gaseous TiF3Cl, name: chlorotrifluorotitanium / ωB97M-V//ωB97X-D3(BJ) / Ti 3d character of the added electron's orbital in the geometry-optimised anion: 73 % / F 2p character of the added electron's orbital in the geometry-optimised anion: 10 % / Cl 3p character of the added electron's orbital in the geometry-optimised anion: 6 % / fraction of the excess-electron orbital not spanned by the occupied free-atom shells at the anion equilibrium geometry: 10 % / r_rms of the extra electron's orbital in the relaxed anion: 1.1 angstrom
gaseous Ti(iPr)(OMe)3, name: isopropyltrimethoxotitanium / ωB97M-V//ωB97X-D3(BJ) / Ti 3d character of the added electron's orbital in the geometry-optimised anion: 85 % / O 2p character of the added electron's orbital in the geometry-optimised anion: 5 % / fraction of the excess-electron orbital not spanned by the occupied free-atom shells at the anion equilibrium geometry: 7 % / r_rms of the extra electron's orbital in the relaxed anion: 1.2 angstrom
gaseous TiCl4(OMe2), name: tetrachloro(dimethyl ether)titanium / ωB97M-V//ωB97X-D3(BJ) / Ti 3d character of the added electron's orbital in the geometry-optimised anion: 76 % / Cl 3p character of the added electron's orbital in the geometry-optimised anion: 17 % / fraction of the excess-electron orbital not spanned by the occupied free-atom shells at the anion equilibrium geometry: 7 % / r_rms of the extra electron's orbital in the relaxed anion: 1.3 angstrom
gaseous TiCl(NH2)3, name: triamidochlorotitanium / ωB97M-V//ωB97X-D3(BJ) / Ti 3d character of the added electron's orbital in the geometry-optimised anion: 83 % / H 1s character of the added electron's orbital in the geometry-optimised anion: 6 % / Cl 3p character of the added electron's orbital in the geometry-optimised anion: 4 % / fraction of the excess-electron orbital not spanned by the occupied free-atom shells at the anion equilibrium geometry: 6 % / r_rms of the extra electron's orbital in the relaxed anion: 1.2 angstrom
gaseous TiHF3, name: trifluorohydridotitanium / ωB97M-V//ωB97X-D3(BJ) / Ti 3d character of the added electron's orbital in the geometry-optimised anion: 81 % / F 2p character of the added electron's orbital in the geometry-optimised anion: 10 % / fraction of the excess-electron orbital not spanned by the occupied free-atom shells at the anion equilibrium geometry: 9 % / r_rms of the extra electron's orbital in the relaxed anion: 1.1 angstrom
gaseous Ti(SiH3)Cl3, name: trichloro(silyl)titanium / ωB97M-V//ωB97X-D3(BJ) / Ti 3d character of the added electron's orbital in the geometry-optimised anion: 81 % / Cl 3p character of the added electron's orbital in the geometry-optimised anion: 12 % / fraction of the excess-electron orbital not spanned by the occupied free-atom shells at the anion equilibrium geometry: 6 % / r_rms of the extra electron's orbital in the relaxed anion: 1.3 angstrom
gaseous TiCl2(NEt2), name: dichloro(diethylamido)titanium / ωB97M-V//ωB97X-D3(BJ) / Ti 3d character of the added electron's orbital in the geometry-optimised anion: 91 % / fraction of the excess-electron orbital not spanned by the occupied free-atom shells at the anion equilibrium geometry: 4 % / r_rms of the extra electron's orbital in the relaxed anion: 1.2 angstrom
gaseous TiCl3(NH3), name: amminetrichlorotitanium / ωB97M-V//ωB97X-D3(BJ) / Ti 3d character of the added electron's orbital in the geometry-optimised anion: 84 % / Cl 3p character of the added electron's orbital in the geometry-optimised anion: 9 % / fraction of the excess-electron orbital not spanned by the occupied free-atom shells at the anion equilibrium geometry: 6 % / r_rms of the extra electron's orbital in the relaxed anion: 1.2 angstrom
gaseous TiCl3(OEt), name: trichloro(ethoxo)titanium / ωB97M-V//ωB97X-D3(BJ) / Ti 3d character of the added electron's orbital in the geometry-optimised anion: 74 % / Cl 3p character of the added electron's orbital in the geometry-optimised anion: 15 % / fraction of the excess-electron orbital not spanned by the occupied free-atom shells at the anion equilibrium geometry: 9 % / r_rms of the extra electron's orbital in the relaxed anion: 1.3 angstrom
gaseous TiCp(NMe2)3, name: (cyclopentadienyl)tris(dimethylamido)titanium / ωB97M-V//ωB97X-D3(BJ) / Ti 3d character of the added electron's orbital in the geometry-optimised anion: 89 % / C 2p character of the added electron's orbital in the geometry-optimised anion: 6 % / r_rms of the extra electron's orbital in the relaxed anion: 1.3 angstrom
gaseous TiH2F2, name: difluorodihydridotitanium / ωB97M-V//ωB97X-D3(BJ) / Ti 3d character of the added electron's orbital in the geometry-optimised anion: 89 % / fraction of the excess-electron orbital not spanned by the occupied free-atom shells at the anion equilibrium geometry: 7 % / r_rms of the extra electron's orbital in the relaxed anion: 1.1 angstrom
gaseous TiCp(OH)3, name: (cyclopentadienyl)trihydroxotitanium / ωB97M-V//ωB97X-D3(BJ) / Ti 3d character of the added electron's orbital in the geometry-optimised anion: 82 % / O 2p character of the added electron's orbital in the geometry-optimised anion: 5 % / fraction of the excess-electron orbital not spanned by the occupied free-atom shells at the anion equilibrium geometry: 7 % / r_rms of the extra electron's orbital in the relaxed anion: 1.2 angstrom
gaseous TiHF2, name: difluorohydridotitanium / ωB97M-V//ωB97X-D3(BJ) / Ti 3d character of the added electron's orbital in the geometry-optimised anion: 93 % / fraction of the excess-electron orbital not spanned by the occupied free-atom shells at the anion equilibrium geometry: 5 % / r_rms of the extra electron's orbital in the relaxed anion: 1.1 angstrom
gaseous Ti(GeH3)Cl3, name: trichloro(germyl)titanium / ωB97M-V//ωB97X-D3(BJ) / Ti 3d character of the added electron's orbital in the geometry-optimised anion: 81 % / Cl 3p character of the added electron's orbital in the geometry-optimised anion: 12 % / fraction of the excess-electron orbital not spanned by the occupied free-atom shells at the anion equilibrium geometry: 7 % / r_rms of the extra electron's orbital in the relaxed anion: 1.2 angstrom
gaseous Ti(MeCp)I3, name: triiodo(methylcyclopentadienyl)titanium / ωB97M-V//ωB97X-D3(BJ) / Ti 3d character of the added electron's orbital in the geometry-optimised anion: 74 % / I 5p character of the added electron's orbital in the geometry-optimised anion: 18 % / fraction of the excess-electron orbital not spanned by the occupied free-atom shells at the anion equilibrium geometry: 5 % / r_rms of the extra electron's orbital in the relaxed anion: 1.6 angstrom
gaseous TiCl2(NMe2), name: dichloro(dimethylamido)titanium / ωB97M-V//ωB97X-D3(BJ) / Ti 3d character of the added electron's orbital in the geometry-optimised anion: 85 % / Cl 3p character of the added electron's orbital in the geometry-optimised anion: 8 % / fraction of the excess-electron orbital not spanned by the occupied free-atom shells at the anion equilibrium geometry: 6 % / r_rms of the extra electron's orbital in the relaxed anion: 1.2 angstrom